First-principles data

amorphous SiO₂ bearing 4.1 silicon-bound CH₃ groups per square nanometer, N atom (in a molecule with no bond to the surface; bonded to C and N) of intact adsorbed 1,2,4-triazole, coverage 0.69 per nm² / r²SCAN ΔSCF on r²SCAN+rVV10 geometries (remark: its lab check passed, but had no case like this; one small patch, and a learned potential made the glass) / binding energy E_b of the nitrogen 1s level with respect to the vacuum level of the surface without adsorbates (calibrated to one measured line): 404.08 eV
amorphous Al₂O₃ with 7.2 OH groups/nm², N atom (bonded to 3 H, and to Al of the surface) of intact adsorbed NH3, coverage 0.90 per nm² / r²SCAN ΔSCF on r²SCAN+rVV10 geometries (remark: one small patch, and a learned potential made the glass; the surface is metastable, as it has a lower form) / binding energy E_b of the nitrogen 1s level with respect to the vacuum level of the surface without adsorbates (calibrated to one measured line): 406.72 eV